Task: estimate the r²SCAN+rVV10 with HSE06 band edges result for Ni(001) on ZnF2(100) (rutile structure).
Answer: electron barrier height 1.76 eV

Q: What does r²SCAN with hybrid band edges give for amorphous Ti0.7Y0.3O1.85 on 4H-SiC (remark: a learned potential made the glass; this method failed a lab check: barrier for electrons)?
A: The conduction-edge offset (insulator minus the semiconductor) is -0.396 eV.

Q: What does r²SCAN give for substitutional As on the Ge/Si site at the NiSi0.5Ge0.5(10-1)/Si0.5Ge0.5(111) interface (1.88×10¹⁴ per cm²) (remark: an idealized interface; this method failed its lab check)?
A: The n-type SBH is 0.39 eV and the barrier height for hole injection from the contact is 0.21 eV.

Task: estimate the r²SCAN+rVV10 with HSE06 band edges result for monolayer MoS2 on Co(0001) (remark: this method failed a lab check: a barrier's change between two contacts, against spectra).
Answer: electron barrier height 0.696 eV and hole barrier height 1.381 eV

Task: estimate the r²SCAN+rVV10 with HSE06 band edges result for the Os (0001)/La2O3 (0001) interface.
Answer: electron barrier height 2.51 eV

Task: estimate the r²SCAN with HSE06 band edges result for In2AsP (001) covered by Be (remark: this method failed a lab check: a barrier's change between two contacts on one III–V crystal; this method failed a lab check: a barrier's change between two nitrides or other such compounds on Si or Ge).
Answer: electron barrier height -0.28 eV and hole barrier height 1.03 eV

Task: estimate the r²SCAN+rVV10 with HSE06 band edges result for the Ag (001)/Ta2O5 (110) interface.
Answer: electron barrier height 1.83 eV

Q: What does r²SCAN with HSE06 band edges give for diamond (110) covered by Nb3In (remark: this method failed its lab check)?
A: The electron barrier height is 4.38 eV and the hole barrier height is 0.91 eV.

Q: What does r²SCAN+rVV10 with HSE06 band edges give for the 1L-MoSSe (S side down)/In (001) interface (remark: this method failed a lab check: a barrier's change between two contacts, against spectra)?
A: The electron barrier height is 0.267 eV and the hole barrier height is 1.68 eV.

Q: What does r²SCAN+rVV10 with HSE06 band edges give for Pm-3m TiRe(111) on Pnma Sn2S3(001) (remark: this method failed a lab check: a barrier's change between two metals on one substrate)?
A: The electron barrier height is 0.38 eV and the hole barrier height is 0.84 eV.

Q: What does r²SCAN+rVV10 with HSE06 band edges give for monoclinic B4C (010) contacted by tetragonal NbP (101) (remark: this method failed a lab check: a barrier's change between two metals on one substrate)?
A: The electron barrier height is 2.01 eV and the hole barrier height is 1.77 eV.

Q: What does r²SCAN with HSE06 band edges give for Si (100) covered by Cr3Si, with segregated Te (remark: this method failed its lab check)?
A: The electron barrier height is 0.55 eV and the hole barrier height is 0.57 eV.

Task: estimate the r²SCAN with HSE06 band edges result for Ge (111) covered by Ca.
Answer: electron barrier height 0.63 eV and hole barrier height 0.02 eV

Task: estimate the r²SCAN with HSE06 band edges result for Mg3La on α-Ga2O3(11-20) (remark: this method failed its lab check).
Answer: electron barrier height 1.08 eV and hole barrier height 3.54 eV

Q: What does HSE06 give for Sb-for-As substitution at the Pt/GaAs interface, Pt(001) on GaAs(001) (1.56×10¹⁴ per cm²) (remark: an idealized interface; the same calculation in r2SCAN failed its lab check on Si and Ge)?
A: The n-type SBH is 0.90 eV and the barrier height for hole injection from the contact is 0.45 eV.

Q: What does r²SCAN with HSE06 band edges give for Nb3Au on Ga2AsP(001) (remark: this method failed its lab check)?
A: The electron barrier height is 0.98 eV and the hole barrier height is 0.83 eV.